Formula & Space group & Case & Theory & Remark & Effective mass of electrons [m0] \\
\hline
Hf₂LaNaO₆ & I-42m & -1% (110) biaxial strain & r2SCAN & doubtful & 1.15 \\